First-principles data

Within SevenNet-l3i5+D3(BJ) (machine-learned potential), C4Cl3CoGeO4 (space group R3) (remark: without LO-TO splitting) is found to have a highest Γ-point phonon frequency of 2107 cm⁻¹.
Within rev-vdW-DF2, AsFe2I (space group R3m) (P = 4.5 GPa) is found to have a lattice constant a of 3.593 Å, a c of 19.79 Å, a D_calc of 7.060 g/cc, an average nearest-neighbor distance of 2.369 Å, a d_min(As–first shell) of 2.308 Å and a maximum distance from As to its first-shell neighbors of 2.402 Å.